| Compound | Symmetry | System | Functional | Remark | Result | lab value |
|---|---|---|---|---|---|---|
| MnFe14Al | Cmmm | +1.5% uniaxial strain along [001], other dimensions held | MACE-MPA-0 (machine-learned potential) | - | total energy per atom referenced to zero strain 2.540 meV atom⁻¹; σ (uniaxial, tension positive) 4.570 GPa | - |
| Cs2FeF5 | P4/mmm, #123 | on the lattice of Rb2FeF5 | LDA+U | - | maximum atom-resolved spin moment 4.260 μ_B | - |
| CdIn3Ir4Rh4Al4 | P-43m | - | DFT (PBEsol) | - | ΔE_f -0.52 eV atom⁻¹ | - |
| MnGa2 | P4/mmm, #123 | - | optB88-vdW | - | ΔE_f -0.12 eV atom⁻¹ | - |
| Ti2SiWC4 | P3m1, #156 | - | v2-sregTM | - | computed band-gap energy 0.00 eV | - |
| CH7P7O4 | Pc | - | r2SCAN+D3(BJ) | - | ΔE_f -0.40 eV atom⁻¹ | - |
| ordered Rb1.5K0.5CuP | Pm, #6 | - | DD-PBE0 | - | computed lowest direct band-gap energy E_dir 2.049 eV | - |
| La2Ni4CuSi3 | P-4m2, #115 | -1% biaxial strain in the (110) plane | SevenNet-0 (machine-learned potential) | - | total energy per atom referenced to zero strain 0.992 meV atom⁻¹; mean in-plane stress σ_∥ (positive = tensile) -0.971 GPa | - |
| Pd2CuSn | P4/mmm, #123 | at 4 GPa | r2SCAN+SOC | - | DOS within ~0.2 eV of E_F 0.375 states/eV per atom; Fermi velocity averaged over the Fermi surface 7.253 10⁵ m/s | - |
| CoTi2S4 | C2/m, #12 | - | optB88-vdW | - | DOS within ~0.2 eV of E_F 0.586 states/eV per atom | - |
| CsCrS2 | Immm | spins alternating (100) planes | r2SCAN meta-GGA | - | cell volume per atom 30.6 Å³ per atom | - |
| Zr2Ru6C | Fm-3m, #225 | - | AM05 | doubtful: it includes the strain energy of another functional's geometry | ΔE_f -0.31 eV atom⁻¹ | - |
| Cd6SSe2Te3 | Pmm2, #25 | - | DFT (PBEsol) | - | unit cell dimension a 4.426 Å; lattice constant b 13.28 Å; c lattice constant 6.209 Å; ρ_calc 5.676 g/cm³; mean nearest-neighbour distance 2.655 Å | - |
| RuPtCu2Al2 | Fmm2, #42 | - | HSEsol+SOC | - | DOS within ~0.2 eV of E_F 0.327 states/eV per atom | - |
| NaZn4As3 | R-3m | +1.6% uniaxial strain along [11-20] | HSE06 hybrid DFT | - | computed lowest direct band-gap energy E_dir 0.696 eV; total energy per atom referenced to zero strain 1.608 meV atom⁻¹; σ (uniaxial, tension positive) 1.631 GPa | - |
| ZnSnCl6 | P312, #149 | - | WC | - | cell volume per atom 22.0 Å³ per atom | - |
| CuHfNS | R-3m | - | DFT (PBEsol) | - | m_h* (harmonic average over directions) 0.830 m0 | - |
| VSnSe4 | C2/m | - | rev-vdW-DF2 | - | net magnetization 0.11 μ_B/atom | - |
| ordered MoSSe0.5Te0.5 | - | 2D slab | HSE12s | doubtful | CBM depth below vacuum 4.32 eV | - |
| KU2Te6 | Immm, #71 | +0.75% uniaxial strain along [001] | DFT (PBEsol) | - | longest K–neighbour distance in the first coordination sphere 3.584 Å; average transverse strain -0.137 % | - |
| Ni3Co4Ga | P4/mmm | - | BEEF-vdW | - | net magnetization 0.96 μ_B/atom | - |
| CuAu-type copper indium sulfide | - | - | WC | - | isotropic shear modulus μ (Hill approximation) 25.76 GPa; Young's modulus E in the Hill approximation 69.52 GPa; C11 123.4 GPa; C12 43.04 GPa; C13 65.67 GPa; C33 96.41 GPa | - |
| CsHg2InTe4 | I222, #23 | - | PBEsol+D3(BJ) | doubtful: it relaxed to a cell whose proportions differ from the given one's by over 8% | computed band-gap energy 0.90 eV | - |
| B5PAs3Sb | R3m, #160 | - | DFT (PBEsol) | - | m_h* (harmonic average over directions) 0.291 m0 | - |
| ordered CuIn0.5Ga0.5S2 | I-42m, #121 | - | HSE06 hybrid DFT | - | ΔE_f -0.67 eV atom⁻¹ | - |
| gallium(III) sulfide (Ga2S3) | I4_1md, #109 | +2% uniaxial strain along [001], other dimensions held | optB88-vdW | - | computed band-gap energy 2.35 eV | unstrained Ga2S3 (α): band gap 3.42 eV (77 K, transmission and reflectivity) |
| ZrVS4 | P-3m1, #164 | - | rVV10 | - | net magnetization 0.17 μ_B/atom | - |
| K3Rb3H4F2 | C2 | - | DFT (PBEsol) | without LO-TO splitting | maximum zone-center phonon frequency (no LO-TO splitting) 737 cm⁻¹ | - |
| Mg2Zr2AgPdIn2 | P-4m2, #115 | - | r2SCAN meta-GGA | - | DOS within ~0.2 eV of E_F 0.379 states/eV per atom | - |
| Be5Fe | F-43m, #216 | -1.5% uniaxial strain along [001] | PBEsol+DMFT | - | largest paramagnetic-state d-shell local moment at long times 0.786 μ_B; largest unscreened (instantaneous) d-shell local moment 1.749 μ_B; quasiparticle mass enhancement 1.782 | - |
| zinc peroxide (ZnO2) | Pa-3, #205 | +1% uniaxial strain along [110] | r2SCAN meta-GGA | - | ρ_calc 5.537 g/cm³; mean nearest-neighbour distance 1.694 Å; minimum distance from Zn to its nearest neighbors 2.093 Å; longest Zn–neighbour distance in the first coordination sphere 2.111 Å; average transverse strain -0.311 % | unstrained ZnO2 (cubic, Pa-3): density 5.6 g/cm³ (X-ray density, Z = 4) |
| InScGe2O7 | C2/m, #12 | - | DFT (PBEsol) | - | cell volume per atom 12.7 Å³ per atom | - |